Simulation summary

1. monoclinic Cd3ZnSn2O8 (space group Pm), neutral missing Sn atom (site 1 of 2), 28-atom host supercell, chemical potentials taken from the elemental phases: GGA-PBEsol defect formation energy 10.60 eV
2. Ba4SbTe2Br (space group I4/mmm), neutral Te-on-Sb antisite, 40-atom cell, from the pure elements: r²SCAN (remark: doubtful) defect formation energy -1.08 eV